{"compound": "C₈H₈BrN₃O₂S", "space_group": "P1̄, #2", "method": "r2SCAN+rVV10", "2p-projected electron count per C site in the occupied bands": 2.5, "centroid of the occupied C 2p PDOS (E_VBM = 0) [eV]": -5.40, "1s-projected electron count per H site in the occupied bands": 0.6, "centroid of the occupied H 1s PDOS (E_VBM = 0) [eV]": -7.40, "2p-projected electron count per O site in the occupied bands": 4.7, "centroid of the occupied O 2p PDOS (E_VBM = 0) [eV]": -4.30}
{"compound": "La₁₂Co₅Ga", "space_group": "C2/m, #12", "method": "r2SCAN meta-GGA", "4s-projected electron count per Ga site in the occupied bands": 1.3, "barycentre of the filled part of the Ga 4s band referenced to the Fermi energy [eV]": -5.82, "4p-projected electron count per Ga site in the occupied bands": 2.2, "barycentre of the filled part of the Ga 4p band referenced to the Fermi energy [eV]": -1.20}
{"compound": "PbB4O7", "space_group": "Pmn21", "method": "r2SCAN meta-GGA", "6s-projected electron count per Pb site in the occupied bands": 1.9, "centroid of the occupied Pb 6s PDOS (E_VBM = 0) [eV]": -4.97, "6p-projected electron count per Pb site in the occupied bands": 0.8, "centroid of the occupied Pb 6p PDOS (E_VBM = 0) [eV]": -3.39, "2p-projected electron count per B site in the occupied bands": 1.1, "centroid of the occupied B 2p PDOS (E_VBM = 0) [eV]": -6.54}
{"compound": "Y₂MgSnC", "space_group": "P4/mmm, #123", "method": "r2SCAN meta-GGA", "4d-projected electron count per Y site in the occupied bands": 2.0, "5s-projected electron count per Sn site in the occupied bands": 1.4, "barycentre of the filled part of the Sn 5s band referenced to the Fermi energy [eV]": -7.47, "5p-projected electron count per Sn site in the occupied bands": 3.4, "barycentre of the filled part of the Sn 5p band referenced to the Fermi energy [eV]": -2.03, "2p-projected electron count per C site in the occupied bands": 3.7}
{"compound": "MgPt₄ZnGa₂", "space_group": "R3̄m, #166", "method": "r2SCAN meta-GGA", "5d-projected electron count per Pt site in the occupied bands": 9.2, "barycentre of the filled part of the Pt 5d band referenced to the Fermi energy [eV]": -3.71, "3d-projected electron count per Zn site in the occupied bands": 10, "barycentre of the filled part of the Zn 3d band referenced to the Fermi energy [eV]": -7.72, "4s-projected electron count per Ga site in the occupied bands": 1.2, "barycentre of the filled part of the Ga 4s band referenced to the Fermi energy [eV]": -7.95}
{"compound": "Nb2Rh3Ir3", "space_group": "Pmmm", "method": "r2SCAN meta-GGA", "4d-projected electron count per Nb site in the occupied bands": 4.1, "barycentre of the filled part of the Nb 4d band referenced to the Fermi energy [eV]": -3.55, "4d-projected electron count per Rh site in the occupied bands": 8.2, "barycentre of the filled part of the Rh 4d band referenced to the Fermi energy [eV]": -3.20, "5d-projected electron count per Ir site in the occupied bands": 7.8, "barycentre of the filled part of the Ir 5d band referenced to the Fermi energy [eV]": -3.48}
{"compound": "ScMgIr2", "space_group": "P4/mmm", "method": "r2SCAN meta-GGA", "3d-projected electron count per Sc site in the occupied bands": 1.9, "barycentre of the filled part of the Sc 3d band referenced to the Fermi energy [eV]": -2.45, "5d-projected electron count per Ir site in the occupied bands": 8.3, "barycentre of the filled part of the Ir 5d band referenced to the Fermi energy [eV]": -2.32}
{"compound": "AgCo(SO₄)₂", "space_group": "C2/m, #12", "method": "r2SCAN+U", "2p-projected electron count per O site in the occupied bands": 4.9, "barycentre of the filled part of the O 2p band referenced to the Fermi energy [eV]": -3.87}